{"formula": "chalcopyrite CuInSe2", "sg": "I-42d", "case": "at 1 GPa", "xc": "GGA-PBEsol", "volume strain εV [%]": -1.489}